{"compound": "CrZn15", "space_group": "P-6m2", "method": "r2SCAN meta-GGA", "elastic shear modulus [GPa]": 37.8, "modulus of elasticity in tension [GPa]": 100, "Poisson's coefficient ν": 0.32, "theoretical density [g/cm^3]": 7.59, "K [GPa]": 94.3, "universal elastic anisotropy index": 0.02}
{"compound": "CsRb3Hg4Br12", "space_group": "R32", "method": "r2SCAN+rVV10", "average atomic basin volume of cesium from Bader analysis [Å³]": 40.6, "average atomic basin volume of rubidium from Bader analysis [Å³]": 28.7, "average atomic basin volume of mercury from Bader analysis [Å³]": 30.1, "average atomic basin volume of bromine from Bader analysis [Å³]": 44.2}
{"compound": "NaIn2PaSe4", "space_group": "P2/m", "method": "r2SCAN+rVV10", "electron density-of-states effective mass [m₀]": 5.9, "Nc at 300 K [per cm³]": 3.6e+20, "CB1–CB2 separation [eV]": 0.08, "hole mass [m₀]": 0.78, "effective hole mass for density of states calculations [m₀]": 1.2, "effective density of states in the valence band at 300 K [per cm³]": 3.4e+19}
{"compound": "Ag6InO8Cl", "space_group": "Fm-3m", "method": "r2SCAN meta-GGA", "electronic DOS at the Fermi energy [per eV per atom]": 0.50}
{"compound": "RaPtPoO6", "space_group": "P312", "method": "r2SCAN meta-GGA", "non-SOC r2SCAN band gap [eV]": 1.28}
{"compound": "Rb3WF7", "space_group": "P4/mbm", "method": "r2SCAN+U", "hole mass parallel to the c-axis [m₀]": 6.0}
{"compound": "Na14Cd2O9", "space_group": "P-3", "method": "r2SCAN meta-GGA", "volume [A^3/atom]": 15}
{"compound": "ThTe2I2", "space_group": "C2/m", "method": "r2SCAN+rVV10", "effective hole mass for density of states calculations [m₀]": 4.2, "effective density of states in the valence band at 300 K [per cm³]": 2.2e+20, "energy offset between the first and second valence bands [eV]": 0.25}
{"compound": "Sr2RhF7", "space_group": "P2_1/c", "method": "r2SCAN meta-GGA", "first-order pressure coefficient of the electronic gap [meV/GPa]": 22.3, "calculated band-gap deformation potential dE_g/d ln V [eV]": -1.47, "calculated direct-gap volume deformation potential aV [eV]": -1.49, "K [GPa]": 65.7}
{"compound": "Ti3PdO", "space_group": "Cmcm", "method": "r2SCAN meta-GGA", "unscreened free-electron (Drude) plasma energy [eV]": 2.89, "lowest unscreened intraband plasma energy over electric-field directions [eV]": 2.18, "lowest volume plasmon energy Ep [eV]": 9.47, "LSPR quality factor −ε′/ε″ (λ = 633 nm)": 0.20, "αs (opaque sample) [%]": 40, "luminous transmittance T_lum for a 10 nm thin film [%]": 22}
{"compound": "Ag2NiNpO6", "space_group": "R-3", "method": "r2SCAN+U", "volume [A^3/atom]": 12}
{"compound": "Np2O2BrCl", "space_group": "P4mm", "method": "r2SCAN+U", "Br 4p orbital occupancy per atom": 5.3, "centre of gravity of the occupied Br 4p states with respect to the top of the valence band [eV]": -4.37, "Cl 3p orbital occupancy per atom": 5.4, "centre of gravity of the occupied Cl 3p states with respect to the top of the valence band [eV]": -4.69}
{"compound": "Zr6AuTe2", "space_group": "P-62m", "method": "r2SCAN meta-GGA", "elastic shear modulus [GPa]": 53.1, "modulus of elasticity in tension [GPa]": 139, "Poisson's coefficient ν": 0.31, "theoretical density [g/cm^3]": 8.29, "K [GPa]": 121, "universal elastic anisotropy index": 0.04}
{"compound": "CaCuBi2", "space_group": "P4/nmm", "method": "r2SCAN+rVV10", "electronic DOS at the Fermi energy [per eV per atom]": 0.39}
{"compound": "quadruple perovskite TmCu3Mn4O12", "space_group": "Im-3", "method": "r2SCAN+U", "C_abs/V of a small sphere in water (400–700 nm) [μm²/μm³]": 7.5, "C_abs/V of a small sphere in water (700–1350 nm) [μm²/μm³]": 3.3}
{"compound": "Ba2In2O5", "space_group": "C2/m", "method": "r2SCAN meta-GGA", "first-order pressure coefficient of the electronic gap [meV/GPa]": 47.7, "calculated band-gap deformation potential dE_g/d ln V [eV]": -3.37, "calculated direct-gap volume deformation potential aV [eV]": -2.52, "K [GPa]": 70.6}